DFT results

According to r²SCAN ΔSCF on r²SCAN+rVV10 geometries, a surface Ru atom (bonded to 9 Ru, and to O of the adsorbate; 1.2 Å below the adsorbate-free surface's top heavy atom) beside intact adsorbed benzaldehyde on Ru(0001), with a quarter layer of O in hcp hollows (2×2) (coverage 0.99 per nm²) (remark: its lab check passed, but had no case like this; a bond of the surface opens) has a binding energy of the Ru 3d5/2 photoemission line (zero at the Fermi level, calibrated using one measured line) of 279.91 eV, a Ru 3d5/2 core-level shift with respect to the substrate line of -0.08 eV, a Ru 3d5/2 core-level shift excluding final-state screening, relative to the same line of the substrate of -0.03 eV and a ΔBE_final(Ru 3d5/2) vs. substrate peak of -0.05 eV.
According to r²SCAN ΔSCF on r²SCAN+rVV10 geometries, a surface Ru atom (bonded to H, 6 Al and 4 Ru; 0.1 Å above the adsorbate-free surface's top heavy atom; one of 2 alike) beside reacted BuSH (split into C4H9S (on Ru) and H (on Ru)) on bare RuAl(110) surface (1.00 nm⁻² coverage) (remark: its lab check passed, but had no case like this; its calibration, in a metal, may not carry over; other products may be lower) has a binding energy of the Ru 3d5/2 photoemission line (zero at the Fermi level, calibrated using one measured line) of 278.61 eV.